Calculated properties

gas-phase reaction Al(CH3CH(CH3)O)(CH3)2 + B(OH)(OSiH3)2 → Al(OB(OSiH3)2)(CH3)2 + CH3CH(CH3)OH, second reactant: a molecular model of boron's hydroxyl; surface modeled: silica by ωB97M-V//ωB97X-D3(BJ) (remark: not checked against measurements; the new group bends back onto the metal, which a surface may not allow) => enthalpy of reaction at 298 K -28.3 kJ/mol, ΔG_rxn (100 °C, 1 bar) -20.2 kJ/mol, ΔG_rxn (200 °C, 1 bar) -18.4 kJ/mol, ΔG_rxn (300 °C, 1 bar) -16.7 kJ/mol, ΔG_rxn (400 °C, 1 bar) -15.0 kJ/mol
cubic rocksalt (B1) AlN with lithium and phosphorus substituting 8.33% and 8.33% of the cations, respectively, stress-free, one quasi-random Al40Li4P4N48 cell by r2SCAN+rVV10 => Bader charge of Al (average) 2.54 e, Bader charge of P (average) 3.13 e, Bader charge of Li (average) 0.88 e, Bader charge of N (average) -2.45 e
thermal ALD of NiAl on Al-terminated NiAl(100) from Ni(tmeda)Cl2, then Al(CH3)3, then H2, doses: 10 Pa for 2 s then 100 Pa for 10 s then 100 Pa for 10 s, with 5 s purges, tmeda: tetramethylethylenediamine by a mean-field microkinetic model on r2SCAN+rVV10//rev-vdW-DF2 (worse than guessing on published processes) (remark: this model missed its lab check; growth from the precursor alone may be false; the precursor already loosens a ligand as it lands; the model has no sink for the precursor's carbon, so any that stays limits growth; the precursor may be bound too weakly, as this method favours another spin; saturation is unsure, as dense layers rebuild the surface; no growth of NiAl, with solid C favoured; that may be false, as this functional puts deposition too far uphill) => net Al atom uptake per ALD cycle at 200 °C 0.032 atoms/nm², net Ni atom uptake per ALD cycle at 200 °C 0.024 atoms/nm²
gas-phase conversion of B(CH3)2(OH) to B(CH3)(OH)2 via protonolysis by H2O with release of CH4 by CCSD(T)//ωB97X-D3(BJ) (remark: the same calculation in ωB97M-V missed its lab check on activation energies) => activation enthalpy at 298 K relative to the separated reactants on the singlet surface 128.1 kJ/mol
clean (111) face of Y2O3 in the bixbyite structure, etch step CH2F2(g) → CH2F (on 1 O and 1 Y) + F (on 3 Y) (CH2F2 breaking its C-F bond), 1.94 nm² cell by r2SCAN+rVV10 => computed Eg of the thin slab before reaction, surface states included 3.49 eV, computed electronic gap of the thin slab model at the TS geometry, counting surface states 1.33 eV, computed thin-slab band gap including surface states with the products adsorbed 3.51 eV
tantalum disilicide (space group P6222), Cd_{Si}, rich limits set by the pure elements or spontaneous vacancies, ignoring other compounds by optB86b-vdW on r2SCAN geometries (remark: not checked against measurements) => defect formation energy of dissolved Cd, Ta-rich chemical potentials, bulk Cd reference 1.31 eV, defect formation energy of dissolved Cd, Si-rich chemical potentials, bulk Cd reference 1.99 eV
an As vacancy near the interface of pseudomorphic Al0.25Ga0.75As on GaAs(001), 7.8 Å into the Al0.25Ga0.75As from interface 2, at a site bonded to 1 Al + 3 Ga by HSE (remark: one site in one model; one charge is only metastable; this method missed its lab check) => defect transition level above the valence band of GaAs for charge +2 → +1, without lattice relaxation after the transition 0.38 eV, structural relaxation energy after vertical charging, q = +2 to q = +1 0.69 eV, configuration-coordinate difference ΔQ between the +2 and +1 charge states 10.3 amu^½ Å
Zn-Ge codoped zincblende AlN with 12.5% and 12.5% of the cations replaced, respectively, stress-free, one quasi-random Al36Zn6Ge6N48 cell by GGA-PBEsol (remark: not checked against measurements) => ΔE vs. wurtzite (B4) -8.5 meV per formula unit
non-crystalline In–Ga–Zn oxide with [In]:[Ga]:[Zn] = 3:1:1, Ga atom (with a share of the trapped electrons; neighbours O at 1.88, 1.89 and 2.01 Å; nearest metal In at 2.80 Å; 1.45 Å from the defect) at an O vacancy (charge 0; the missing O was bonded to 2 In, 1 Ga and 1 Zn; nearest metals Ga at 1.4 Å, In at 2.0 Å, In at 2.2 Å, Zn at 2.6 Å and Ga at 3.2 Å) by r²SCAN (remark: such values missed their lab check; a learned potential made the glass; it may ionize in a larger cell) => C_Q (e²qQ/h) of ⁷¹Ga 21.7 MHz, quadrupolar asymmetry 0.76
bare Rh(100) following hydrogen adsorption, 0.9 × 10¹⁴ cm⁻² H added, reaction H(g) → H(surface), 1.15 nm² cell by rev-vdW-DF2//r2SCAN+rVV10 (remark: r2SCAN+rVV10 missed its lab check) => integral reaction energy at this coverage, averaged from zero coverage -2.94 eV
OsAl (space group Pm-3m), P migration by the interstitial mechanism, under 1 bar of P2, as if the solution stayed dilute and no compound formed by RPBE + harmonic transition-state theory on rescaled r2SCAN geometries and vibrations (remark: not checked against measurements) => log10 permeability in atoms/(m·s) at 100 °C -27.9, log10 permeability in atoms/(m·s) at 400 °C -7.6, log10 permeability in atoms/(m·s) at 800 °C 1.9
the aqueous cleavage of the Zr-N bond of ZrF3-NH2 (a cluster model of the oxidised surface of a nitride of Zr) by F⁻, 3 further explicit waters, etchant at 1 mol/L, a path on which the metal first binds the new group by PBE0-D3(BJ)/SMD//B3LYP-D4 (remark: this method missed its lab check; includes the metal's uptake of water; the metal may hold too few waters) => G_rel of the reactant complex (RC) at 25 °C, with the infinitely separated reactants set to zero -117.6 kJ/mol, ΔG_TS1 relative to the sum of the isolated reactants (Zr–F bond making, T = 25 °C) -88.1 kJ/mol, Gibbs free energy of the intermediate (bond intact, new non-water ligand on the metal) relative to the separated reactants at 25 °C -154.1 kJ/mol, ΔG_TS2 relative to the free reactants (Zr-N breaking, T = 25 °C) -102.8 kJ/mol, relative Gibbs energy of the post-reaction complex (25 °C, separated reactants as zero) -148.0 kJ/mol
CH2C* → CHC* + H* step on the (101) face of Al/Cu-terminated θ-CuAl2 by optB88-vdW//rev-vdW-DF2 (remark: the same calculation in rev-vdW-DF2 missed its lab check; the surface itself rearranges) => activation energy from the adsorbed reactant 1.19 eV
amorphous InGaZnO4 (a-InGaZnO4), O atom (bonded to 1 In and 3 Zn; 2.79 Å from the defect) at an O vacancy holding two H (charge 0; as one H on metal and a hydroxyl; the missing O was bonded to 3 In; nearest metals In at 2.0 Å, In at 2.2 Å, In at 2.3 Å, Zn at 3.0 Å and In at 3.2 Å) by LAK on r2SCAN geometries (remark: such values missed their lab check; a learned potential made the glass; includes a lasting rearrangement of the glass) => C_Q(¹⁷O) -0.84 MHz
vapor-phase conversion of TaH3I2 and BH3 into TaH4I and BH2I by exchange of ligands by PW6B95-D3(BJ)//ωB97X-D3(BJ) (remark: not checked against measurements) => enthalpy of reaction at 298 K 119.2 kJ/mol
Pca2₁ HfO2 with Si on 3.12% and Ce on 3.12% of the cation sites, stress-free, one quasi-random Hf30SiCeO64 cell, uniform polarization reversal with the polar and spacer layers swapping roles by GGA-PBEsol (remark: the same calculation in r2SCAN+rVV10 missed its lab check; another path to the same state is lower; real films switch at far lower fields) => Ec,int from the path's maximum slope, forward direction 12.6 MV/cm, intrinsic coercive field from the maximum slope of the switching path, backward 13.0 MV/cm
bare RuAl(110), ordered monolayer of the thiol C11H22S (R-SH → RS* + ½ H2, R = undec-10-enyl), 3.99 molecules per nm², 1 per cell by rev-vdW-DF2 (remark: this kind of calculation missed its lab check; r2SCAN+rVV10's magnetism here may be an artefact) => d_SAM (top uncoated-surface atom to top adsorbate atom, excl. H) 11.8 Å
hexagonal La2O3 (space group P-3m1), Ge on La's site next to Y on La's site, charge -3, atom: Y with 7 O at 2.16 to 3.07 Å, part of the defect by HSE06 ΔSCF on r2SCAN geometries (remark: such values missed their lab check, which had only other elements) => Y 3d core-level shift with respect to Y_La in the 0 charge state -0.78 eV
the reaction Ir(cod)(Cp)* + O* → Ir(cyclo[CCHCHCHCH])(cod)* + OH* on Ir(211), cod: 1,5-cyclooctadiene by optB88-vdW//rev-vdW-DF2 (remark: the same calculation in rev-vdW-DF2 missed its lab check; an adsorbate's ring lies on the surface, and has nearly left its metal; the barrier may be far too high, as the path may not begin at the reactant's lowest pose) => activation energy relative to the separately adsorbed reactants 1.68 eV
monoclinic hafnium oxide (space group P21/c), Nb_{Hf}-Ba_{Hf} associate, charge -2, spin 1/2, about C1 symmetry, nucleus: Nb with 7 O at 1.92 to 2.38 Å, part of the defect and with the most spin by PBEsol on HSE06 geometries => ∫(ρ↑ − ρ↓) dV over the atom's Voronoi cell 0.659 electrons
elementary step cyclo[CH(SiI2)CHCHCHCH]* → cyclo[CH(SiI)CHCHCHCH]* + I* on C54-type TiSi2(131) with mixed Si/Ti termination (lattice setting a < b < c) by optB88-vdW//rev-vdW-DF2 (remark: not checked against measurements) => ΔEr (each adsorbed species calculated separately) -0.63 eV
solid B3N9Cl6 (SMILES N#[N+]N1[B-](Cl)(Cl)N([N+]#N)[B-](Cl)(Cl)N([N+]#N)[B-]1(Cl)Cl), molecular crystal, space group P21/c, 4 formula units per primitive cell by rev-vdW-DF2 => crystal density 1.921 g/cm³, lattice parameter along the unique axis 14.372 Å, Γ-point frequency of the lowest optical branch 22 1/cm
gaseous Hhfac, name: hexafluoroacetylacetone (enol) by G0W0@ωB97X-D3(BJ)//ωB97X-D3(BJ) => BE of occupied level 7 (levels counted from the highest, degeneracies grouped) 15.8 eV, BE of occupied level 8 (levels counted from the highest, degeneracies grouped) 16.4 eV, BE of occupied level 9 (levels counted from the highest, degeneracies grouped) 16.5 eV, BE of occupied level 10 (levels counted from the highest, degeneracies grouped) 17.4 eV, BE of occupied level 11 (levels counted from the highest, degeneracies grouped) 17.4 eV, BE of occupied level 12 (levels counted from the highest, degeneracies grouped) 18.0 eV
the reactant complex of the gas-phase ligand exchange Ni(CH2CHCH2)Cp + Al(N(CH3)2)3 → Ni(N(CH3)2)Cp + Al(CH2CHCH2)(N(CH3)2)2, singlet by ωB97X-D3(BJ) => ΔS with respect to the free reactants at 298 K and 1 bar -176.9 J/(mol K), overall charge on the first reactant's atoms by Hirshfeld (stockholder) partitioning 0.00 e
diamond cubic Si (space group Fd-3m), Bi on Si's site next to interstitial Si, net spin 0 μB at charge +1 and 1 μB at charge 0, in a metastable form at charge +1 by HISS (remark: it has rearranged away from the named sites; such barriers missed their lab check, and real ones can be far lower) => Marcus activation energy for hole capture by the defect in charge state 0 1.00 eV
NbSi2 (space group P6222), free-standing 0.79 nm thick (10-10) film, 11 atomic layers, both faces Si-terminated and cut 0.66 Å above the next Si layer by PBEsol on rescaled r2SCAN geometries (remark: not checked against measurements) => per-atom excess energy E_exc vs. bulk (0 K, extra atoms vs. diamond Si) 0.469 eV per atom, excess energy per unit nominal surface area at 0 K with diamond-structure silicon as the reference for surplus atoms 2.03 J/m²
non-crystalline In–Ga–Zn oxide with [In]:[Ga]:[Zn] = 2:3:1, O atom (neighbours Ga at 1.96 Å (which has 4 O), In at 2.22 Å (5 O), In at 2.27 Å (5 O), In at 2.30 Å (6 O); 2.42 Å from the defect) at an O vacancy (charge +2; the missing O was bonded to 4 In; nearest metals In at 2.2 Å, In at 2.4 Å, In at 2.6 Å, Ga at 2.7 Å and In at 2.8 Å) by HSE06 ΔSCF on r2SCAN geometries (remark: not checked against measurements; a learned potential made the glass; without the cell's charged background, about 0.2 eV higher per unit of positive charge) => O 1s chemical shift in binding energy, referenced to the average of all O sites in the defect-free film 0.68 eV
C2/m β-Ga2O3 with 4.17% V-for-Ga substitution (1.6×10²¹ dopants per cm³), periodic array of neutral dopants, site beside 6 O, at the undoped r2SCAN lattice, site symmetry m, no spin-orbit coupling by r²SCAN (remark: not checked against measurements; one dopant per cell can't show mixed charge states) => number of mobile carriers per dopant in the bands of the host 0.00
hydroxylated monoclinic ZrO2 (-111) facet with 4.5 μ-OH groups per nm², intact adsorbed AlMe2Cl, coverage 0.75 per nm² by r2SCAN on r2SCAN+rVV10 geometries (remark: partly dissociated, with a bond stretched by over 18%; a bond of the surface opens) => ΔVL on adsorption with respect to the adsorbate-free substrate 0.45 eV
ordered Hf0.5Zr0.5O2 (space group Pc), La_{Zr}-C_{O} associate, polar orthorhombic phase, Hf and Zr in alternate (001) planes, charge +1, on the O site with 2 Hf at 2.13 to 2.25 Å and 2 Zr at 2.13 to 2.26 Å by r²SCAN (remark: such values missed their lab check, which had only other elements) => defect-induced change in the 3d binding energy of one zirconium atom 2.7 Å from the center of the defect (initial-state model, relative to the perfect crystal) 0.19 eV
zirconium silicate (space group I41/amd), P_{Si}-F_{O} associate, charge -1, spin 1/2, about C1 symmetry, nucleus: P with 3 O at 1.62 to 1.65 Å, part of the defect, 3.06 Å from the atom with the most spin by r2SCAN on HSE06 geometries (remark: this charge is never the stable one; the isotropic part lacks core polarization) => isotropic component of the phosphorus-31 hyperfine tensor 274 MHz, ³¹P dipolar HFC A_dip (A∥ = A_iso + 2A_dip) 13.1 MHz
4H-SiC (0001) bearing a single OH on each uppermost Si atom, ordered monolayer of the aminosilane C16H21NSi (O-H* + R-SiMe2(NMe2) → O-SiMe2R* + HNMe2, R = biphenyl-4-yl), 3.05 molecules per nm², 2 per cell by rev-vdW-DF2 (remark: this kind of calculation missed its lab check; on the hexagonally stacked one of this polytype's two terraces) => d_SAM (top uncoated-surface atom to top adsorbate atom, excl. H) 8.9 Å